Calculated properties

PBEsol ΔSCF on r2SCAN+rVV10 geometries predicts that a surface Ir atom (bonded to 9 Ir, and to I and Ti of the adsorbate; 0.1 Å above the adsorbate-free surface's top heavy atom; one of 2 alike) beside reacted TiI4 (split into I2Ti (on Ir) and 2 × I (on Ir)) on pristine iridium (111) substrate (0.98 nm⁻² coverage) (remark: its lab check passed, but had no case like this; other products may be lower) has an EB(Ir 4f7/2) (EF = 0, calibrated to one experimental line) of 60.50 eV and an Ir 4f7/2 chemical shift referenced to the substrate's own Ir 4f7/2 line of -0.31 eV.